Calculated properties

Within PBE, spinel CoNi<sub>2</sub>S<sub>4</sub> [Fd-3m, No. 227] ((001)-plane biaxial strain: +2.4%, cell clamped out of plane) is found to have an electronic DOS in a window of about ±0.4 eV centered on the Fermi energy of 0.566 states/eV per atom. Fe<sub>3</sub>Co<sub>3</sub>PtNi<sub>5</sub> [Pm, No. 6] (uniaxial strain ∥ [001]: +2.4%, transverse dimensions constant) was studied in PBEsol, where its electronic DOS in a window of about ±0.4 eV centered on the Fermi energy equals 0.846 states/eV per atom, its spin polarisation near the Fermi level equals -47.57 %, its highest spin moment of any atom equals 2.791 Bohr magnetons, its energy difference ΔE with respect to the unstrained lattice equals 6.610 meV atom⁻¹ and its uniaxial stress (+ tensile, − compressive) equals 7.973 GPa. Ti<sub>3</sub>VO<sub>8</sub> [P-4m2, No. 115] (ε_[001] = -0.8%, uniaxial) was studied in PBE, where its electronic DOS in a window of about ±0.4 eV centered on the Fermi energy equals 0.244 states/eV per atom, its spin polarisation near the Fermi level equals 87.09 %, its highest spin moment of any atom equals 0.950 Bohr magnetons, its energy difference ΔE with respect to the unstrained lattice equals 0.287 meV atom⁻¹ and its uniaxial stress (+ tensile, − compressive) equals -0.846 GPa. Within GFN1-xTB (tight binding), TaNb3S8 [P2/m] (+2% biaxial strain in the (001) plane, other dimensions held) is found to have an electronic DOS in a window of about ±0.4 eV centered on the Fermi energy of 0.956 states/eV per atom. Within PBE, Y<sub>3</sub>Ti<sub>2</sub>AlO<sub>9</sub> [P-3m1, No. 164] (constrained to the La<sub>3</sub>Ti<sub>2</sub>AlO<sub>9</sub> lattice) is found to have an electronic DOS in a window of about ±0.4 eV centered on the Fermi energy of 0.342 states/eV per atom, a spin polarisation near the Fermi level of 20.37 % and a highest spin moment of any atom of 0.404 Bohr magnetons. Within r2SCAN, MgAl<sub>3</sub>B<sub>8</sub> [Pmmm, No. 47] ((001) plane strained biaxially by +1.2%) is found to have an electronic DOS in a window of about ±0.4 eV centered on the Fermi energy of 0.098 states/eV per atom, an energy difference ΔE with respect to the unstrained lattice of 3.915 meV atom⁻¹ and a mean in-plane stress σ<sub>∥</sub> (positive = tensile) of 5.792 GPa. Within r2SCAN, BaMo<sub>6</sub>S<sub>8</sub> [R-3, No. 148] is found to have an electronic DOS in a window of about ±0.4 eV centered on the Fermi energy of 0.460 states/eV per atom. Si<sub>8</sub>C<sub>5</sub>Ge<sub>3</sub> [Cm, No. 8] (ε_[001] = -1.2%, uniaxial) was studied in r2SCAN, where its electronic DOS in a window of about ±0.4 eV centered on the Fermi energy equals 0.080 states/eV per atom, its energy difference ΔE with respect to the unstrained lattice equals 1.483 meV atom⁻¹ and its uniaxial stress (+ tensile, − compressive) equals -3.013 GPa. PbGe<sub>2</sub> [P3m1, No. 156] (constrained to the SnGe<sub>2</sub> lattice) was studied in PBEsol, where its electronic DOS in a window of about ±0.4 eV centered on the Fermi energy equals 0.240 states/eV per atom. Within r2SCAN, La<sub>3</sub>Fe<sub>2</sub>AlO<sub>9</sub> [Cmmm, No. 65] is found to have an electronic DOS in a window of about ±0.4 eV centered on the Fermi energy of 0.241 states/eV per atom, a spin polarisation near the Fermi level of -34.64 % and a highest spin moment of any atom of 3.496 Bohr magnetons. Li8WO6 [R-3] (+3% biaxial strain in the (0001) plane, other dimensions held) was studied in PBEsol (remark: doubtful), where its electronic DOS in a window of about ±0.4 eV centered on the Fermi energy equals 0.460 states/eV per atom. Mn5Si3-type Nb<sub>5</sub>Si<sub>3</sub> ((11-20) plane strained biaxially by -3%) was studied in r2SCAN (remark: doubtful: the average over energy may be far from the value at the Fermi level itself, and can even change the other way), where its electronic DOS in a window of about ±0.4 eV centered on the Fermi energy equals 0.622 states/eV per atom. PbHf<sub>3</sub>Se<sub>8</sub> [Cmmm, No. 65] was studied in r2SCAN, where its electronic DOS in a window of about ±0.4 eV centered on the Fermi energy equals 0.394 states/eV per atom. Within LDA, VW4Si10 [I4/mmm] (at 8 GPa) is found to have an electronic DOS in a window of about ±0.4 eV centered on the Fermi energy of 0.205 states/eV per atom. ThB<sub>12</sub> [Fm-3m, No. 225] was studied in r2SCAN+rVV10, where its electronic DOS in a window of about ±0.4 eV centered on the Fermi energy equals 0.122 states/eV per atom. Within optB86b-vdW, V<sub>2</sub>STe<sub>2</sub> [P-6m2, No. 187] (ferromagnetic (11-20) sheets with alternating magnetization) is found to have an electronic DOS in a window of about ±0.4 eV centered on the Fermi energy of 0.793 states/eV per atom and a highest spin moment of any atom of 1.037 Bohr magnetons. Pb<sub>3</sub>ZrNb<sub>2</sub>O<sub>9</sub> [Pmm2, No. 25] was studied in PBE, where its electronic DOS in a window of about ±0.4 eV centered on the Fermi energy equals 0.272 states/eV per atom. Within PBEsol, V<sub>3</sub>Ti<sub>2</sub>Ge<sub>3</sub> [P6<sub>3</sub>/mcm, No. 193] is found to have an electronic DOS in a window of about ±0.4 eV centered on the Fermi energy of 0.914 states/eV per atom, a spin polarisation near the Fermi level of 11.24 % and a highest spin moment of any atom of 0.695 Bohr magnetons. Cu<sub>6</sub>STe<sub>5</sub> [Pmm2, No. 25] ((001) plane strained biaxially by +1%) was studied in LDA, where its electronic DOS in a window of about ±0.4 eV centered on the Fermi energy equals 0.499 states/eV per atom. ordered Pd<sub>2</sub>Ge<sub>0.75</sub>Si<sub>0.25</sub> [Pmm2, No. 25] (at 16 gigapascals) was studied in LAK, where its electronic DOS in a window of about ±0.4 eV centered on the Fermi energy equals 0.369 states/eV per atom. Na<sub>2</sub>NiCl<sub>4</sub> [I4<sub>1</sub>/amd, No. 141] (spin polarization neglected) was studied in PBEsol (remark: doubtful), where its electronic DOS in a window of about ±0.4 eV centered on the Fermi energy equals 0.934 states/eV per atom. Within PBE, NbWCr<sub>2</sub>N<sub>2</sub> [P4/nmm, No. 129] ((100)-plane biaxial strain: +1.5%, cell clamped out of plane) is found to have an electronic DOS in a window of about ±0.4 eV centered on the Fermi energy of 0.468 states/eV per atom, an energy difference ΔE with respect to the unstrained lattice of 9.860 meV atom⁻¹ and a mean in-plane stress σ<sub>∥</sub> (positive = tensile) of 9.228 GPa. Within LDA, MnVO4 [P21/c] is found to have an electronic DOS in a window of about ±0.4 eV centered on the Fermi energy of 0.525 states/eV per atom, a spin polarisation near the Fermi level of -4.30 % and a highest spin moment of any atom of 2.707 Bohr magnetons. Within vdW-DF-C09, W3Mo2Si10 [C2/m] (+1% uniaxial strain along [001], other dimensions held) is found to have an electronic DOS in a window of about ±0.4 eV centered on the Fermi energy of 0.121 states/eV per atom. MnO [I-4m2] (+1.5% biaxial strain in the (001) plane) was studied in LDA (remark: doubtful: the average over energy may be far from the value at the Fermi level itself, and can even change the other way), where its electronic DOS in a window of about ±0.4 eV centered on the Fermi energy equals 0.097 states/eV per atom. Be<sub>12</sub>Pt [I4/mmm, No. 139] (ε_[001] = +0.75%, uniaxial) was studied in r2SCAN, where its electronic DOS in a window of about ±0.4 eV centered on the Fermi energy equals 0.141 states/eV per atom, its energy difference ΔE with respect to the unstrained lattice equals 0.508 meV atom⁻¹ and its uniaxial stress (+ tensile, − compressive) equals 2.399 GPa. HfPt7Si8 [Pm] was studied in PBEsol, where its electronic DOS in a window of about ±0.4 eV centered on the Fermi energy equals 0.345 states/eV per atom. HfW<sub>3</sub>O<sub>8</sub> [C2/m, No. 12] was studied in LDA (VWN), where its electronic DOS in a window of about ±0.4 eV centered on the Fermi energy equals 0.441 states/eV per atom. Within PBE, WMo2VS8 [P3m1] is found to have an electronic DOS in a window of about ±0.4 eV centered on the Fermi energy of 0.162 states/eV per atom, a spin polarisation near the Fermi level of -19.91 % and a highest spin moment of any atom of 0.637 Bohr magnetons. Within rev-vdW-DF2, WHfSTe<sub>3</sub> [P-3m1, No. 164] (constrained to the WMoSTe<sub>3</sub> lattice) is found to have an electronic DOS in a window of about ±0.4 eV centered on the Fermi energy of 0.486 states/eV per atom. ZrMn<sub>2</sub> [P6<sub>3</sub>/mmc, No. 194] (constrained to the TiMn<sub>2</sub> lattice) was studied in WC, where its electronic DOS in a window of about ±0.4 eV centered on the Fermi energy equals 1.247 states/eV per atom. Within rev-vdW-DF2, WS3 [Pm-3m] (at 3 GPa) is found to have an electronic DOS in a window of about ±0.4 eV centered on the Fermi energy of 0.590 states/eV per atom and a relative enthalpy ΔH vs. the P4/nmm polymorph of 10.82 meV atom⁻¹.